Computed values

transition-state theory on r2SCAN+rVV10 predicts that the reaction MoOCl4 → MoOCl3* + Cl* at a full inhibitor layer of trimethoxy(propyl)silane (bound by Si(nPr)(OMe)3 → SiC5H13O2* + CH2O* + ½ H2; 2.0 per nm²), less one molecule per cell, on clean tungsten (110) surface (1.48 nm² cell, gas at 10 Pa) (remark: not checked against measurements; an unconfirmed saddle; other bonds change too; the product can fall back, so it assumes a further step that takes 1 s; the reference layer relaxed to a lower form; with estimated vibrations) has a log10 of the net rate per site in s⁻¹, ignoring competing reactions (250 °C) of 4.1, a log10 of the net rate per site in s⁻¹, ignoring competing reactions (400 °C) of 3.6 and a log10 of the net rate per site in s⁻¹, ignoring competing reactions (550 °C) of 3.0.
scalar-relativistic ωB97M-V gives an isolated pair of neutral Ar and Ta atoms (lowest electronic state found, head-on collision, by centre-of-mass energy) (remark: not checked against measurements) a distance of closest approach (at 300 eV) of 0.835 Å, a distance of closest approach (at 1000 eV) of 0.595 Å and a distance of closest approach (at 3000 eV) of 0.4222 Å.
r2SCAN + a Boltzmann size-effect model gives NbPd₂ [Immm] (averaged over orientations, single crystal with fully diffuse surfaces) (remark: not checked against measurements; its bulk resistivity comes from a calculation that missed its lab check) a square-wire resistivity at 295 K (5 nm wide) of 34.6 μΩ cm, a square-wire resistivity at 295 K (10 nm wide) of 24.0 μΩ cm, a square-wire resistivity at 295 K (20 nm wide) of 18.6 μΩ cm and a square-wire resistivity at 295 K (50 nm wide) of 15.5 μΩ cm.
LAK ΔSCF on r2SCAN geometries predicts that an O atom (neighbours In at 2.10 Å (which has 5 O), In at 2.16 Å (4 O), In at 2.26 Å (6 O), In at 2.45 Å (6 O); 2.27 Å from the defect) at an O vacancy (charge +2; the missing O was bonded to 3 In; nearest metals In at 2.1 Å, In at 2.2 Å, In at 2.3 Å, In at 3.2 Å and In at 3.3 Å) in amorphous InGaZnO_x (In/Ga/Zn molar ratio 3/1/1) (remark: not checked against measurements; a learned potential made the glass; without the cell's charged background, about 0.2 eV higher per unit of positive charge) has a core-level O 1s binding-energy shift (relative to its element's mean in the defect-free film) of 0.21 eV.
hybrid DFT (HSE06) predicts that interstitial hydrogen near the interface between amorphous HfO₂ and the underlying amorphous In₃GaZn₂O₈ (3.0 Å into the amorphous In3GaZn2O8 from interface 1, bonded to 1 O at charge +1, bonded to 1 Hf + 1 Zn at charge -1) (remark: one site in one model) has a net spin moment (charge state +1) of 0.00 μB, a length of the H atom's shortest bond, to O (charge state +1) of 1.006 Å and an intrinsic atomic orbital (IAO) charge of the H atom (charge state +1) of 0.36 e.
LAK on r2SCAN geometries gives a Ga atom (neighbours O at 1.85, 1.91, 1.94 and 1.96 Å; H at 1.69 Å; nearest metal Ga at 2.85 Å; 1.69 Å from the defect) at interstitial H (charge -1; as H on metal; nearest metals Ga at 1.7 Å, In at 1.9 Å, In at 3.0 Å, Ga at 3.0 Å and In at 3.2 Å) in amorphous In-Ga-Zn oxide (In:Ga:Zn = 2:1:2) (remark: such values missed their lab check; a learned potential made the glass; usually not the lowest form at this charge) a quadrupole coupling C_Q of ⁷¹Ga of 9.7 MHz and a field-gradient asymmetry η of 0.10.
r2SCAN with semicore states gives an O atom (bonded to 3 Ga at 1.85 to 1.96 Å) in Ga₂O₃ (amorphous) (defect-free, quenched sample 1) (remark: such values missed their lab check; a learned potential made the glass) a quadrupole coupling C_Q of ¹⁷O of 5.92 MHz.
optB88-vdW//rev-vdW-DF2 predicts that the surface reaction TiI₄* + AlI₃* ⟶ AlI₄* + TiI₃* on the Al-terminated Al₃Ti(110) slab (remark: the same calculation in rev-vdW-DF2 missed its lab check; the program warned about an electronic state; close to its periodic image, so may depend on the cell's size; only an estimate, as no saddle converged; further bonds break past the saddle) has an activation barrier from the separately adsorbed reactants of 1.41 eV.